Computed values

r2SCAN run on amorphous InGaZnO_x (In/Ga/Zn molar ratio 10/1/1), O atom (bonded to 2 In and 1 Ga; 1.72 Å from the defect) at interstitial H (charge -1; as a hydroxyl; nearest metals Ga at 2.4 Å, In at 2.6 Å, In at 2.7 Å, In at 2.7 Å and In at 3.2 Å) (remark: not checked against measurements; a learned potential made the glass; metals trap two of the electrons, and in HSE06 such forms are almost never as stable as charge +1; includes a lasting rearrangement of the glass; without the cell's charged background, about 0.2 eV higher per unit of positive charge; with the core hole its sign may differ) finished: O 1s binding energy shift in the initial-state approximation, relative to the O mean in the pristine film = 0.37 eV, initial-state O 1s core-level shift (CLS) from the same atom's binding energy in the pristine structure = 0.32 eV
r2SCAN run on a-InGaO (In:Ga = 3:1), O atom (bonded to 1 In and 2 Ga; 3.77 Å from the defect) at interstitial H (charge -1; as a hydroxyl; nearest metals Ga at 2.3 Å, In at 2.6 Å, In at 2.8 Å, Ga at 3.0 Å and In at 3.3 Å) (remark: not checked against measurements; a learned potential made the glass; the structure isn't a minimum in HSE06; it may ionize in a larger cell; metals trap two of the electrons, and in HSE06 such forms are almost never as stable as charge +1; includes a lasting rearrangement of the glass; without the cell's charged background, about 0.2 eV higher per unit of positive charge; with the core hole its sign may differ) finished: O 1s binding energy shift in the initial-state approximation, relative to the O mean in the pristine film = 0.12 eV, initial-state O 1s core-level shift (CLS) from the same atom's binding energy in the pristine structure = 0.02 eV
r2SCAN run on amorphous InGaZnO_x (In/Ga/Zn molar ratio 1/3/2), O atom (bonded to 2 Ga and 1 Zn; 3.36 Å from the defect) at interstitial H (charge +1; as a hydroxyl; nearest metals Ga at 2.3 Å, Zn at 2.4 Å, Zn at 2.5 Å, Zn at 2.7 Å and Ga at 2.9 Å) (remark: not checked against measurements; a learned potential made the glass; includes a lasting rearrangement of the glass; without the cell's charged background, about 0.2 eV higher per unit of positive charge; with the core hole its sign may differ) finished: O 1s binding energy shift in the initial-state approximation, relative to the O mean in the pristine film = 0.04 eV, initial-state O 1s core-level shift (CLS) from the same atom's binding energy in the pristine structure = -0.09 eV
r2SCAN run on a-GaZnO (Ga:Zn = 1:2), O atom (of a hydroxyl; neighbours Zn at 1.87 Å (which has 4 O), Zn at 1.93 Å (4 O); H at 0.972 Å; 0.97 Å from the defect) at interstitial H (charge +1; as a hydroxyl; nearest metals Zn at 2.4 Å, Zn at 2.5 Å, Ga at 2.6 Å, Zn at 2.7 Å and Ga at 3.4 Å) (remark: not checked against measurements; a learned potential made the glass; includes a lasting rearrangement of the glass; without the cell's charged background, about 0.2 eV higher per unit of positive charge; with the core hole its sign may differ) finished: O 1s binding energy shift in the initial-state approximation, relative to the O mean in the pristine film = -0.04 eV, initial-state O 1s core-level shift (CLS) from the same atom's binding energy in the pristine structure = 0.83 eV